DFT results

Calculations on SnSi4C5 (space group Imm2) (-1% biaxial strain in the (001) plane) with PBEsol yield a CBM effective mass of 0.29 mₑ.
With PBEsol, we obtain for Ge2Si3 (space group Imm2) (remark: doubtful: the gap is so narrow that the bands may be inverted) a CBM effective mass of 0.26 mₑ.
With PBEsol, we obtain for GaAlSb2 (space group R3m) (-4.5% axial strain along [11-20] at fixed cross-section) (remark: doubtful: the gap is so narrow that the bands may be inverted) a CBM effective mass of 0.16 mₑ.
Calculations on YScTa2O8 (space group P2) (+1.5% biaxial strain in the (001) plane, other dimensions held) with LDA yield a CBM effective mass of 1.84 mₑ.